At the r2SCAN shifted to the HSE06 gap level, LiZr(CO3)(PO4) [P21] shows an E_onset (direct absorption, α = 1/μm) of 6.38 eV, a calculated offset of the absorption onset above the band gap of 0.10 eV, an E_onset (direct absorption, α = 10/μm) of 6.86 eV, a direct absorption coefficient at 589 nm of 0.00 per μm and a limiting efficiency of a 0.5-micrometre-thick solar cell based on the direct absorption spectrum of 0.0 %. At the r2SCAN shifted to the HSE06 gap level, Ce1 O3 Ra1 [Imma, No. 74] shows an E_onset (direct absorption, α = 1/μm) of 4.47 eV, a calculated offset of the absorption onset above the band gap of 0.38 eV, an E_onset (direct absorption, α = 10/μm) of 4.64 eV, a direct absorption coefficient at 589 nm of 0.00 per μm and a limiting efficiency of a 0.5-micrometre-thick solar cell based on the direct absorption spectrum of 0.0 %. According to r2SCAN+rVV10 shifted to the HSE06 gap, C3H10N10O [P-1, No. 2] has an E_onset (direct absorption, α = 1/μm) of 4.73 eV, a calculated offset of the absorption onset above the band gap of 0.72 eV, an E_onset (direct absorption, α = 10/μm) of 4.79 eV, a direct absorption coefficient at 589 nm of 0.00 per μm and a limiting efficiency of a 0.5-micrometre-thick solar cell based on the direct absorption spectrum of 0.0 %. According to r2SCAN+U shifted to the HSE06 gap, Cs1 F3 O1 V1 [Pbam, No. 55] has an E_onset (direct absorption, α = 1/μm) of 4.34 eV, a calculated offset of the absorption onset above the band gap of 0.00 eV, an E_onset (direct absorption, α = 10/μm) of 5.76 eV, a direct absorption coefficient at 589 nm of 0.00 per μm and a limiting efficiency of a 0.5-micrometre-thick solar cell based on the direct absorption spectrum of 0.0 %. At the r2SCAN+U+rVV10 shifted to the HSE06 gap level, CsScCrCl6 [C2] shows an E_onset (direct absorption, α = 1/μm) of 3.32 eV, a calculated offset of the absorption onset above the band gap of 0.05 eV, an E_onset (direct absorption, α = 10/μm) of 6.03 eV, a direct absorption coefficient at 589 nm of 0.00 per μm and a limiting efficiency of a 0.5-micrometre-thick solar cell based on the direct absorption spectrum of 0.6 %. At the r2SCAN+rVV10 shifted to the HSE06 gap level, At1 Cl4 Rb1 [I4/mcm, No. 140] shows an E_onset (direct absorption, α = 1/μm) of 3.57 eV, a calculated offset of the absorption onset above the band gap of 0.22 eV, an E_onset (direct absorption, α = 10/μm) of 4.47 eV, a direct absorption coefficient at 589 nm of 0.00 per μm and a limiting efficiency of a 0.5-micrometre-thick solar cell based on the direct absorption spectrum of 0.7 %. At the r2SCAN shifted to the HSE06 gap level, K3 Mo2 Na1 O8 [C2/c, No. 15] shows an E_onset (direct absorption, α = 1/μm) of 6.06 eV, a calculated offset of the absorption onset above the band gap of 0.08 eV, an E_onset (direct absorption, α = 10/μm) of 6.15 eV, a direct absorption coefficient at 589 nm of 0.00 per μm and a limiting efficiency of a 0.5-micrometre-thick solar cell based on the direct absorption spectrum of 0.0 %. At the r2SCAN+rVV10 shifted to the HSE06 gap level, LiClO2 [P42/ncm] shows an E_onset (direct absorption, α = 1/μm) of 5.31 eV, a calculated offset of the absorption onset above the band gap of 0.92 eV, an E_onset (direct absorption, α = 10/μm) of 7.32 eV, a direct absorption coefficient at 589 nm of 0.00 per μm and a limiting efficiency of a 0.5-micrometre-thick solar cell based on the direct absorption spectrum of 0.0 %. At the r2SCAN shifted to the HSE06 gap level, Cl1 F5 Np2 [Immm, No. 71] shows an E_onset (direct absorption, α = 1/μm) of 3.95 eV, a calculated offset of the absorption onset above the band gap of 0.13 eV, an E_onset (direct absorption, α = 10/μm) of 6.25 eV, a direct absorption coefficient at 589 nm of 0.00 per μm and a limiting efficiency of a 0.5-micrometre-thick solar cell based on the direct absorption spectrum of 0.1 %. According to r2SCAN+rVV10 shifted to the HSE06 gap, C10H8ClN3O4 [P21, No. 4] has an E_onset (direct absorption, α = 1/μm) of 3.63 eV, a calculated offset of the absorption onset above the band gap of 0.05 eV, an E_onset (direct absorption, α = 10/μm) of 3.67 eV, a direct absorption coefficient at 589 nm of 0.00 per μm and a limiting efficiency of a 0.5-micrometre-thick solar cell based on the direct absorption spectrum of 0.8 %. According to r2SCAN+rVV10 shifted to the HSE06 gap, Br8 K1 Pu1 Sr2 [P2/m, No. 10] has an E_onset (direct absorption, α = 1/μm) of 4.80 eV, a calculated offset of the absorption onset above the band gap of 1.35 eV, an E_onset (direct absorption, α = 10/μm) of 5.96 eV, a direct absorption coefficient at 589 nm of 0.00 per μm and a limiting efficiency of a 0.5-micrometre-thick solar cell based on the direct absorption spectrum of 0.1 %. At the r2SCAN+U shifted to the HSE06 gap level, Cd1 F12 Fr4 Ni3 [R-3m, No. 166] shows an E_onset (direct absorption, α = 1/μm) of 5.94 eV, a calculated offset of the absorption onset above the band gap of 0.40 eV, an E_onset (direct absorption, α = 10/μm) of 7.17 eV, a direct absorption coefficient at 589 nm of 0.00 per μm and a limiting efficiency of a 0.5-micrometre-thick solar cell based on the direct absorption spectrum of 0.0 %. At the r2SCAN shifted to the HSE06 gap level, K4ZnSi2O7 [P-1] shows an E_onset (direct absorption, α = 1/μm) of 5.64 eV, a calculated offset of the absorption onset above the band gap of 1.14 eV, an E_onset (direct absorption, α = 10/μm) of 6.58 eV, a direct absorption coefficient at 589 nm of 0.00 per μm and a limiting efficiency of a 0.5-micrometre-thick solar cell based on the direct absorption spectrum of 0.0 %. According to r2SCAN+U shifted to the HSE06 gap, Co1 K1 O4 Ti1 [I-4, No. 82] has an E_onset (direct absorption, α = 1/μm) of 3.27 eV, a calculated offset of the absorption onset above the band gap of 0.41 eV, an E_onset (direct absorption, α = 10/μm) of 3.71 eV, a direct absorption coefficient at 589 nm of 0.00 per μm and a limiting efficiency of a 0.5-micrometre-thick solar cell based on the direct absorption spectrum of 3.1 %. According to r2SCAN+U shifted to the HSE06 gap, Na2NiV2O4F6·2H2O [P21/c, No. 14] has an E_onset (direct absorption, α = 1/μm) of 4.22 eV, a calculated offset of the absorption onset above the band gap of 0.10 eV, an E_onset (direct absorption, α = 10/μm) of 4.80 eV, a direct absorption coefficient at 589 nm of 0.00 per μm and a limiting efficiency of a 0.5-micrometre-thick solar cell based on the direct absorption spectrum of 0.0 %. At the r2SCAN+U shifted to the HSE06 gap level, Mn2SiO4 [Pnma] shows an E_onset (direct absorption, α = 1/μm) of 4.64 eV, a calculated offset of the absorption onset above the band gap of 0.85 eV, an E_onset (direct absorption, α = 10/μm) of 5.99 eV, a direct absorption coefficient at 589 nm of 0.00 per μm and a limiting efficiency of a 0.5-micrometre-thick solar cell based on the direct absorption spectrum of 0.0 %. At the r2SCAN+rVV10 shifted to the HSE06 gap level, Bi2 Cl9 Fr3 [P-3m1, No. 164] shows an E_onset (direct absorption, α = 1/μm) of 3.90 eV, a calculated offset of the absorption onset above the band gap of 0.03 eV, an E_onset (direct absorption, α = 10/μm) of 4.20 eV, a direct absorption coefficient at 589 nm of 0.00 per μm and a limiting efficiency of a 0.5-micrometre-thick solar cell based on the direct absorption spectrum of 0.1 %. According to r2SCAN+rVV10 shifted to the HSE06 gap, C10H10F6N2O4 [P21/c] has an E_onset (direct absorption, α = 1/μm) of 5.75 eV, a calculated offset of the absorption onset above the band gap of 0.02 eV, an E_onset (direct absorption, α = 10/μm) of 5.79 eV, a direct absorption coefficient at 589 nm of 0.00 per μm and a limiting efficiency of a 0.5-micrometre-thick solar cell based on the direct absorption spectrum of 0.0 %. According to r2SCAN shifted to the HSE06 gap, Mg1 Na2 O7 P2 [R32, No. 155] has an E_onset (direct absorption, α = 1/μm) of 6.90 eV, a calculated offset of the absorption onset above the band gap of 0.73 eV, an E_onset (direct absorption, α = 10/μm) of 8.45 eV, a direct absorption coefficient at 589 nm of 0.00 per μm and a limiting efficiency of a 0.5-micrometre-thick solar cell based on the direct absorption spectrum of 0.0 %. At the r2SCAN+U+rVV10 shifted to the HSE06 gap level, K2Mo2O5(C2O4)2·2H2O [P21/c, No. 14] shows an E_onset (direct absorption, α = 1/μm) of 4.16 eV, a calculated offset of the absorption onset above the band gap of 0.01 eV, an E_onset (direct absorption, α = 10/μm) of 4.66 eV, a direct absorption coefficient at 589 nm of 0.00 per μm and a limiting efficiency of a 0.5-micrometre-thick solar cell based on the direct absorption spectrum of 0.0 %. At the r2SCAN+rVV10 shifted to the HSE06 gap level, F10 Mg1 Te2 [Ibam, No. 72] shows an E_onset (direct absorption, α = 1/μm) of 7.01 eV, a calculated offset of the absorption onset above the band gap of 0.31 eV, an E_onset (direct absorption, α = 10/μm) of 7.09 eV, a direct absorption coefficient at 589 nm of 0.00 per μm and a limiting efficiency of a 0.5-micrometre-thick solar cell based on the direct absorption spectrum of 0.0 %. At the r2SCAN+rVV10 shifted to the HSE06 gap level, C3H7NO5 [P21/c, No. 14] shows an E_onset (direct absorption, α = 1/μm) of 6.60 eV, a calculated offset of the absorption onset above the band gap of 0.04 eV, an E_onset (direct absorption, α = 10/μm) of 6.81 eV, a direct absorption coefficient at 589 nm of 0.00 per μm and a limiting efficiency of a 0.5-micrometre-thick solar cell based on the direct absorption spectrum of 0.0 %. At the r2SCAN+rVV10 shifted to the HSE06 gap level, Ac1 Rb1 Se2 [R-3m, No. 166] shows an E_onset (direct absorption, α = 1/μm) of 3.52 eV, a calculated offset of the absorption onset above the band gap of 0.23 eV, an E_onset (direct absorption, α = 10/μm) of 3.66 eV, a direct absorption coefficient at 589 nm of 0.00 per μm and a limiting efficiency of a 0.5-micrometre-thick solar cell based on the direct absorption spectrum of 1.1 %. According to r2SCAN shifted to the HSE06 gap, Cl2 O6 Pb2 Pd1 Se2 [P21/c, No. 14] has an E_onset (direct absorption, α = 1/μm) of 3.27 eV, a calculated offset of the absorption onset above the band gap of 0.25 eV, an E_onset (direct absorption, α = 10/μm) of 3.63 eV, a direct absorption coefficient at 589 nm of 0.00 per μm and a limiting efficiency of a 0.5-micrometre-thick solar cell based on the direct absorption spectrum of 2.2 %.